Simulation summary

| Formula | Symmetry | System | Theory | Density of states within about 0.2 eV of the Fermi level [states/eV per atom] | Mean Fermi velocity [10⁵ m/s] | Spin polarisation near the Fermi level [%] | Largest spin moment on one atom [μB] |
|---|---|---|---|---|---|---|---|
| Ni2Pt | Immm | same cell size and shape as Ru2Pt | GGA-PBE | 1.724 | 2.470 | -77.73 | 0.782 |